According to r²SCAN, In₂Ge₂ScGaSe₆ (C2, #5) has a heat of formation of -0.63 eV per atom.

According to HSE06, ordered Cd<sub>0.5</sub>Hg<sub>0.5</sub>S<sub>0.25</sub>Se<sub>0.75</sub> (P3m1) (remark: doubtful: it includes the strain energy of another functional's geometry) has a heat of formation of -0.51 eV per atom.